Simulation summary

compound; space group; case; theory; remark; WF [eV]; experiment
Cu; -; (0001) thin film, about 13 Å thick; LDA; -; 5.1; -
Heusler VMn2Al (110); -; 6.2 Å film; LDA; doubtful; 4.8; -
Al6 Hf1 Nb1 (010); C2/m, No. 12; 7.8 Å film; r2SCAN; -; 4.2; -
BaSi; Cmcm; (001) surface, 10.2 Å film; PBE; -; 2.5; -
gamma′-Ni3Al (111); -; 4.1 Å film; r2SCAN; doubtful; 4.9; -
CrB-type NbB (001); -; 6.3 Å film; PBE; -; 3.5; NbB (Cmcm): work function 3.58 eV (extrapolated to 0 K from linear high-temperature dependence)
1T-TiSe2; -; isolated sheet, 2 layers; SCAN; -; 5.5; -
LiGeSi; R3m; (11-20) surface, 7.7 Å film; RPBE+D3; -; 3.2; -
TiSeTe; P3m1; sheet, 3 layers; r2SCAN+rVV10; doubtful; 4.8; -
HfTiSSe3; Pm; sheet, 1 layer; PBE; doubtful; 5.4; -
Au3 Cu1; -; (111) thin film, about 9 Å thick; PBE; -; 5.1; -
As1 Nb2 P1 (100); Imm2, No. 44; 10.2 Å film; PBE; -; 4.6; -
Ga1 Mn1 Sn1 (100); P4/nmm, No. 129; 4.0 Å film; LDA; -; 4.5; -
rock-salt HfN; Fm-3m; (001) surface, 18.2 Å film; r2SCAN+SOC; -; 2.2; HfN (Fm-3m): work function 3.7 eV
Al3 Hf2 (100); Fdd2, No. 43; 7.1 Å film; PBEsol; -; 4.0; -
Ge3SSeTe; P3m1; sheet, 2 layers; LDA; doubtful; 5.9; -